First-principles data

With DFT (r2SCAN), we obtain for As replacing Si (next to 3 Ru, 4 Sc and 2 Ti) in Sc₂TiRu₃Si₃ (No. 8) (substituted fraction x = 1/9) a density of states within about 0.4 eV of the Fermi energy of 0.395 states/eV per atom.
Calculations on YFe₂BSi (No. 107) with DFT (r2SCAN) yield a density of states within about 0.4 eV of the Fermi energy of 0.493 states/eV per atom, a degree of spin polarisation around EF of 15.95 % and a maximum local spin moment of 2.168 μB.
With DFT (r2SCAN), we obtain for a neutral B-on-N antisite in Ti₂BN (No. 63) (32 atoms/cell) a density of states within about 0.4 eV of the Fermi energy of 0.331 states/eV per atom.
Calculations on a neutral Pd-on-Au antisite (12-fold site) in La₂Pd₂Au₃ (No. 12) (28 atoms/cell) with vdW-DF2 yield a density of states within about 0.4 eV of the Fermi energy of 0.485 states/eV per atom.
With r2SCAN+rVV10, we obtain for a neutral missing Sn atom in Sr₃PtIn₃Sn₂ (No. 157) (27 atoms/cell) a density of states within about 0.4 eV of the Fermi energy of 0.406 states/eV per atom.
Calculations on Se substituting for S in 1T-NbS2 (P-3m1) (2.78% Se) with rVV10 (remark: doubtful: the cells may differ in a second way, such as a distortion that only some of them made, so their differences needn't come from the stated change) yield a density of states within about 0.4 eV of the Fermi energy of 0.526 states/eV per atom.
Calculations on Sc replacing Hf in Hf₂Pt₉Sb (No. 123) (substituted fraction x = 1/4) with DFT (r2SCAN) yield a density of states within about 0.4 eV of the Fermi energy of 0.348 states/eV per atom.
With DFT-LDA, we obtain for MnSnSb2O8 (Cmmm) (remark: not the ground state) a density of states within about 0.4 eV of the Fermi energy of 0.171 states/eV per atom, a degree of spin polarisation around EF of 79.35 % and a maximum local spin moment of 4.487 μB.
With DFT (PBEsol), we obtain for Si replacing Ru in L12 NbRu₃ (No. 221) (substituted fraction x = 1/24) a density of states within about 0.4 eV of the Fermi energy of 1.015 states/eV per atom.
With SCAN, we obtain for Ag replacing Sn in Cu3Au-type Ni₃Sn (substituted fraction x = 1/8) a density of states within about 0.4 eV of the Fermi energy of 0.985 states/eV per atom.
Calculations on TiNb₃ (No. 123) with hybrid DFT (HSE06) yield a density of states within about 0.4 eV of the Fermi energy of 1.272 states/eV per atom.
Calculations on Sb replacing Sn (4-fold site) in SrPdAuSn₂ (No. 67) (substituted fraction x = 1/12) with hybrid DFT (HSE06) yield a density of states within about 0.4 eV of the Fermi energy of 0.355 states/eV per atom.